Formula, Space group, Method, Remark, Bulk modulus K [GPa]
Zr3NiSi3, C2/m, MACE-MPA-0 (machine-learned potential), -, 149
Ta3NbAu8, Immm, r²SCAN, -, 205
CaLa5Au6, Immm, PBEsol, -, 70
HfZr3Zn2In5, Pm, PET-OMat-S (machine-learned potential), -, 87
Be2SbN3, Cmc2_1, PBEsol, -, 172
cubic CdO2, -, PBEsol, -, 123
KInCl3, R3, PBE0, -, 16
In3Ga2P4Sb, Cm, PBEsol, -, 66
Ca2H3Cl, P-3m1, PBEsol, -, 49
Ca2ZrPt3Ge4, P-4m2, MACE-MPA-0 (machine-learned potential), -, 92
Mg4NbPd5, P4/mmm, PET-MAD-S 1.6 (machine-learned potential), -, 103
Ir2Pd2CoNi3Si4, Fmm2, r²SCAN, -, 233
Hf4SbAs, Cmcm, PET-MAD-S 1.6 (machine-learned potential), -, 123
CuGa2PSe2, I-4m2, HSE06, -, 72
ScAgZn4, P63mc, PET-OMat-S (machine-learned potential), -, 79
W3Mo3Cr2N8, P3m1, MACE-MPA-0 (machine-learned potential), -, 431
V2RhC, P6_3/mmc, PET-OMat-S (machine-learned potential), -, 229
Ru2CoNi2Al5, P4mm, MACE-MPA-0 (machine-learned potential), -, 176
SrRuOsO6, P312, PBEsol, doubtful, 100
Sr2Ir2Sn, C2/c, PET-OMAD-S (machine-learned potential), -, 73
YSi2TaO8, I-4m2, PBEsol, -, 216
Li2ZnSiS2Te2, C2, PET-MAD-S 1.6+D3(BJ) (machine-learned potential), -, 41
CuFeCoSn2, Pmma, PBEsol, -, 136
Co4Pd2PtMn2, C2/m, SevenNet-l3i5 (machine-learned potential), -, 158